LC-ωPBE-D3(BJ)/SMD//B3LYP-D4 with no outer waters predicts that the aqueous conversion of [WO2(C3H3O4)(OH)(H2O)] (distorted octahedral, singlet, ligand bound by 2 carboxyl O, protonated at carboxyl O) to [WO2(C3H3O4)(OH)(H2O)] (octahedral, singlet, ligand bound by 2 carboxyl O, protonated at carboxyl O) (ligand, in any protonation state: malonate) (remark: not checked against measurements) has a ΔG⦵ at 25 °C of 11.9 kJ mol⁻¹.

ωB97M-V//ωB97X-D3(BJ) gives Cl⁺ elimination from NbFCl₃⁺ in vacuum to yield NbFCl₂ (remark: not checked against measurements) a dissociation energy at 0 K of 8.96 eV.